Compound, Space group, Theory, Remark, Bulk elastic modulus [GPa]
Sc4PN3, Pm-3m, PET-OMat-S (machine-learned potential), -, 125
FeRh₂Pt, I-4m2, SevenNet-0 (machine-learned potential), -, 216
MgHg₂Te₃, Cc, PET-OMat-S+D3(BJ) (machine-learned potential), -, 38
MgCdZn₂Se₃S, Cm, MACE-MPA-0 (machine-learned potential), -, 50
Fr₂CoF₆, Fm-3m, PBEsol, doubtful, 18
YScAu₂Ge₂, P3m1, PBEsol, -, 109
YMoN₃, P2₁/m, PET-OMat-S (machine-learned potential), -, 118
ScNb₂O₆, P2₁/c, PBEsol, -, 205
Hf₂Mn₃Ge, P6₃/mmc, r2SCAN, doubtful: the cell is unstable against strain in DFT, 46
Mg₂Y₂Ag₃Au, I4mm, PBEsol, -, 73
Co₁₁Pb₅, Pm-3m, LDA, -, 149
Ti3Ni2Pt2Bi4, C2, SevenNet-0+D3(BJ) (machine-learned potential), -, 102
Cu2Sb-type MnAlGe, -, PET-OMat-S (machine-learned potential), -, 120
Cu₈LiZn₅, C2/m, PET-MAD-S 1.6 (machine-learned potential), -, 111
TaAuZn2, Cmmm, SevenNet-0 (machine-learned potential), -, 173
CsNa₂H₂F, Immm, PET-MAD-S 1.6 (machine-learned potential), doubtful: it relaxed to a cell whose proportions differ from the given one's by over 8%, 22
Y₂RhSi₂, P4/mbm, PET-MAD-S 1.6 (machine-learned potential), -, 113
Li₅Sc₃, Cmmm, PBEsol, -, 29
CsKOs2F12, R-3m, SevenNet-0 (machine-learned potential), -, 17
Ta4AlS8, F-43m, PBEsol, -, 97
ScZrAl, I4mm, PBEsol, -, 89
NbIrPb, F-43m, PBEsol, -, 175
Rb₂TlP, Amm2, r2SCAN, -, 17
Hg2Zn3Se3Te2, R3m, PBEsol, -, 52
W₂Mo₄AlGa, Pmmm, PBEsol, -, 254
K₂SeSO₈, P1, MACE-MPA-0 (machine-learned potential), -, 17
Pd2NiAu, R-3m, MACE-MPA-0 (machine-learned potential), -, 154
Au4Ag3Sn2, C2/m, PBEsol, -, 117
Sn3Ge5Si4, Pm, GFN1-xTB (tight binding), -, 68
In4AlP5, I-4m2, LDA, -, 73
Sr₂AcYO₄I₂, Amm2, PBEsol, -, 39
Ta₂Ti₂Mo₅, Fmm2, EAM (force field), -, 205